First-principles data

crystal; space group; theory; result
Ru5Si3; Pbam; r2SCAN meta-GGA; volume 12.9 Å³ per atom
B2CeRu2; I4/mmm; r2SCAN meta-GGA; "density 7.83 g/cm³; energy above competing phases 83 meV/atom; cohesive energy 6.30 eV/atom; states at Fermi level 0.52 per eV per atom"
AuCuGd2Ge2; Cm; r2SCAN meta-GGA; energy of formation -0.80 eV per atom
LuNbO6Pb2; R3; HSE06 hybrid DFT; theoretical least direct gap 4.05 eV
NaPPd3Si; Imm2; r2SCAN meta-GGA; energy of formation -0.59 eV per atom
Na2Se2Zn; Ibam; GGA-PBEsol; net moment 0.00 μB per atom
O12Si3Sr3Y2; Ia-3d; r2SCAN meta-GGA; energy of formation -3.42 eV per atom
B3Os2; P63/mmc; r2SCAN meta-GGA; energy of formation -0.27 eV per atom
CoO2; P-62c; r2SCAN+U; energy of formation -0.60 eV per atom
ScCuSi; P-62m; r2SCAN meta-GGA; net moment 0.00 μB per atom
TlScSb2O8; Imm2; r2SCAN+rVV10; "shear modulus 66 GPa; Young's modulus 177 GPa"
CsCd2Se3; P1; r2SCAN+rVV10; "density 5.00 g/cm³; energy above competing phases 67 meV/atom; cohesive energy 2.77 eV/atom"
Mo2Os2Ta3V; R3m; r2SCAN meta-GGA; energy of formation -0.40 eV per atom
Ac2CrFeO6; R-3; r2SCAN+U; "largest atomic moment 3.96 μB; magnetisation 0.00 T; lead of parallel spins over the best other order -15 meV per magnetic atom"
Tl2Ag2TeS; Pm; r2SCAN+rVV10; bulk modulus 38 GPa
YAgTe2; P-3m1; HSE06 hybrid DFT; theoretical least direct gap 1.81 eV